NiPdCoMn [P42/mmc], Au on the Co site, sublattice concentration 1/8 / r2SCAN / substitutional energy -0.16 eV